Calculated properties

Li on Al's site next to Zn on Al's site in wurtzite AlN (space group P63mc) (charge 0, spin 3/2, about Cs symmetry, nucleus: N with 3 Al at 1.89 to 1.92 Å and 1 Li at 2.13 Å, with the most spin, mean of 2 alike) was studied in PBEsol on HSE06 geometries, where its ¹⁴N Fermi contact hyperfine constant equals 3.96 MHz, its ¹⁴N anisotropic hyperfine constant b (A∥ = a + 2b) equals 8.18 MHz, its e²Qq/h (¹⁴N) equals 3.74 MHz and its Voronoi atomic spin population ρ equals 0.547 electrons.